Calculated properties

Q: What does MS2 give for cubic ruthenium nickel germanide RuNi2Ge (Fm-3m)?
A: The formation energy is 0.05 eV per atom.

Task: estimate the PET-MAD-S 1.6 (machine-learned potential) result for orthorhombic Pb2GeSi (C222).
Answer: formation energy 0.47 eV per atom

Task: estimate the PET-MAD-S 1.6 (machine-learned potential) result for monoclinic lithium niobium selenide LiNbSe3 (C2/m).
Answer: formation energy -0.95 eV per atom

Task: estimate the DFT-LDA result for monoclinic SnGeSb4Se8 (C2/m) (remark: doubtful: it includes the strain energy of another functional's geometry).
Answer: formation energy -0.23 eV per atom

Task: estimate the DFT-LDA result for orthorhombic GaAlBN3 (Cmcm) (remark: doubtful: it includes the strain energy of another functional's geometry).
Answer: formation energy -0.80 eV per atom

Q: What does SevenNet-l3i5 (machine-learned potential) give for trigonal Ta3Mo3C2N (P3)?
A: The formation energy is -0.44 eV per atom.

Task: estimate the WC result for rhombohedral ruthenium nickel silicide RuNiSi4 (R-3m).
Answer: formation energy -0.36 eV per atom

Task: estimate the r²SCAN result for tetragonal scandium tantalum oxide ScTaO4 (I-4m2) (remark: doubtful: it includes the strain energy of another functional's geometry).
Answer: formation energy -3.47 eV per atom

Q: What does GGA-PBEsol give for GeSb2Te4 (R-3m)?
A: The formation energy is -0.01 eV per atom.
Experimentally, GeSb2Te4 (R-3m) has a formation enthalpy of -79.14 kJ/mol (layered tetradymite-like, 298 K, silver-saturated, extrapolated from 455-505 K, EMF of galvanic cells).

Task: estimate the r2SCAN+rVV10 result for tetragonal BaSrTiSnO6 (I-4) (remark: doubtful: it includes the strain energy of another functional's geometry).
Answer: formation energy -3.06 eV per atom

Task: estimate the SCAN result for orthorhombic Ta2ZnSn intermetallic (Pmmm) (remark: doubtful: it includes the strain energy of another functional's geometry).
Answer: formation energy 0.13 eV per atom

Q: What does rSCAN give for tetragonal calcium scandium niobium oxide Ca2ScNbO6 (P4/mmm) (remark: doubtful: it includes the strain energy of another functional's geometry)?
A: The formation energy is -3.22 eV per atom.